DFT-r2SCAN run on Na2PtH8 (space group C2/m) finished: distance to the next valence band = 0.00 eV